DFT results

Task: estimate the r2SCAN result for InGaSnO5 (indium gallium tin oxide) (space group No. 10).
Answer: bulk elastic modulus 157 GPa